an isolated pair of neutral H and Rh atoms, lowest electronic state found, head-on collision, by centre-of-mass energy
functional: scalar-relativistic Hartree-Fock
remark: not checked against measurements
minimum interatomic separation R$_{min}$ in a collision at 1 eV: 1.177 Å
minimum interatomic separation R$_{min}$ in a collision at 3 eV: 1.076 Å
minimum interatomic separation R$_{min}$ in a collision at 10 eV: 0.902 Å
minimum interatomic separation R$_{min}$ in a collision at 30 eV: 0.713 Å
minimum interatomic separation R$_{min}$ in a collision at 100 eV: 0.512 Å
minimum interatomic separation R$_{min}$ in a collision at 300 eV: 0.3445 Å

an isolated pair of neutral Se and Sn atoms, lowest electronic state found, head-on collision, by centre-of-mass energy
functional: scalar-relativistic Hartree-Fock
remark: not checked against measurements
minimum interatomic separation R$_{min}$ in a collision at 1 eV: 1.900 Å
minimum interatomic separation R$_{min}$ in a collision at 3 eV: 1.823 Å
minimum interatomic separation R$_{min}$ in a collision at 10 eV: 1.657 Å
minimum interatomic separation R$_{min}$ in a collision at 30 eV: 1.436 Å
minimum interatomic separation R$_{min}$ in a collision at 100 eV: 1.151 Å
minimum interatomic separation R$_{min}$ in a collision at 300 eV: 0.911 Å

neutral Ar atom interacting with a neutral Se atom in vacuum, lowest-lying state found, central collision (b = 0), energy in the centre-of-mass frame
functional: scalar-relativistic PBE0
remark: not checked against measurements
minimum interatomic separation R$_{min}$ in a collision at 1000 eV: 0.527 Å
minimum interatomic separation R$_{min}$ in a collision at 3000 eV: 0.3533 Å

neutral Au atom interacting with a neutral Tl atom in vacuum, lowest-lying state found, central collision (b = 0), energy in the centre-of-mass frame
functional: scalar-relativistic LDA
remark: not checked against measurements; lacks spin-orbit coupling, which matters here
minimum interatomic separation R$_{min}$ in a collision at 1 eV: 1.988 Å
minimum interatomic separation R$_{min}$ in a collision at 3 eV: 1.921 Å
minimum interatomic separation R$_{min}$ in a collision at 10 eV: 1.775 Å
minimum interatomic separation R$_{min}$ in a collision at 30 eV: 1.577 Å
minimum interatomic separation R$_{min}$ in a collision at 100 eV: 1.310 Å

neutral Zn atom interacting with a neutral Ga atom in vacuum, lowest-lying state found, central collision (b = 0), energy in the centre-of-mass frame
functional: scalar-relativistic r²SCAN
remark: not checked against measurements
minimum interatomic separation R$_{min}$ in a collision at 1 eV: 1.945 Å
minimum interatomic separation R$_{min}$ in a collision at 3 eV: 1.764 Å
minimum interatomic separation R$_{min}$ in a collision at 10 eV: 1.510 Å
minimum interatomic separation R$_{min}$ in a collision at 30 eV: 1.256 Å
minimum interatomic separation R$_{min}$ in a collision at 100 eV: 1.002 Å
minimum interatomic separation R$_{min}$ in a collision at 300 eV: 0.787 Å

neutral Si atom interacting with a neutral K atom in vacuum, lowest-lying state found, central collision (b = 0), energy in the centre-of-mass frame
functional: scalar-relativistic ωB97M-V
remark: not checked against measurements
minimum interatomic separation R$_{min}$ in a collision at 1 eV: 2.135 Å
minimum interatomic separation R$_{min}$ in a collision at 3 eV: 1.888 Å
minimum interatomic separation R$_{min}$ in a collision at 10 eV: 1.537 Å
minimum interatomic separation R$_{min}$ in a collision at 30 eV: 1.247 Å
minimum interatomic separation R$_{min}$ in a collision at 100 eV: 0.952 Å
minimum interatomic separation R$_{min}$ in a collision at 300 eV: 0.660 Å

neutral H atom interacting with a neutral Ag atom in vacuum, lowest-lying state found, central collision (b = 0), energy in the centre-of-mass frame
functional: scalar-relativistic Hartree-Fock
remark: not checked against measurements
minimum interatomic separation R$_{min}$ in a collision at 1 eV: 1.216 Å
minimum interatomic separation R$_{min}$ in a collision at 3 eV: 1.104 Å
minimum interatomic separation R$_{min}$ in a collision at 10 eV: 0.912 Å
minimum interatomic separation R$_{min}$ in a collision at 30 eV: 0.713 Å
minimum interatomic separation R$_{min}$ in a collision at 100 eV: 0.510 Å
minimum interatomic separation R$_{min}$ in a collision at 300 eV: 0.3472 Å

neutral H atom interacting with a neutral Mn atom in vacuum, lowest-lying state found, central collision (b = 0), energy in the centre-of-mass frame
functional: scalar-relativistic Hartree-Fock
remark: not checked against measurements
minimum interatomic separation R$_{min}$ in a collision at 1000 eV: 0.1504 Å
minimum interatomic separation R$_{min}$ in a collision at 3000 eV: 0.0734 Å